| compound | system | method | remark | ¹⁷O isotropic hyperfine coupling constant [MHz] | smallest-magnitude ¹⁷O A-tensor principal component [MHz] | ¹⁷O hyperfine tensor eigenvalue of second-largest magnitude [MHz] | ¹⁷O hyperfine coupling Azz (largest-magnitude principal value) [MHz] |
|---|---|---|---|---|---|---|---|
| amorphous InGaZnO4 of low density (5.53 g/cm³) | O atom (neighbours Ga at 1.84 Å (which has 4 O), Zn at 1.96 Å (4 O), In at 2.04 Å (4 O); 2.08 Å from the defect) at an O vacancy (charge +1; the missing O was bonded to 2 In and 1 Ga; nearest metals In at 2.0 Å, In at 2.2 Å, Ga at 2.8 Å, Zn at 3.8 Å and Zn at 4.0 Å) | r2SCAN | not checked against measurements; a learned potential made the glass; this form is never the stable one in HSE06 | -44.6 | -35.5 | -35.6 | -62.8 |
| indium zinc oxide (amorphous, 1 In per 1 Zn) | O atom (neighbours Zn at 1.91 Å (which has 4 O), Zn at 2.06 Å (4 O), In at 2.10 Å (5 O), In at 2.27 Å (6 O); H at 2.20 Å; 2.2 Å from the defect) at interstitial H (charge 0; as H on metal; nearest metals Zn at 1.6 Å, Zn at 1.9 Å, In at 2.4 Å, Zn at 3.1 Å and Zn at 3.2 Å) | LAK on r2SCAN geometries | a learned potential made the glass; the structure isn't a minimum in HSE06; this form is never the stable one in HSE06 | -28.8 | -8.8 | -9.1 | -68.5 |